Cd4S2SeTe [No. 121] / r²SCAN / volume: 28.5 Å³ per atom
Al3P2As [I-4m2], +3% biaxial strain in the (001) plane / HSE06 / computed band gap: 1.91 eV